First-principles data

Compound & Space group & expt. & Method & Bulk modulus [GPa] \\
\hline
Zr2Sn3S4Se6 & P3m1 & - & PET-OMat-S+D3(BJ) (machine-learned potential) & 36 \\
Zr4RuAlN2 & P-6m2 & - & PET-MAD-S 1.6 (machine-learned potential) & 159 \\
GeO2 & I41/amd & GeO2 (rutile, P42/mnm): bulk modulus 257.6 GPa (ultrasonics) & PBEsol & 182 \\
MgZn2S3 & P3m1 & - & PET-OMAD-S (machine-learned potential) & 68 \\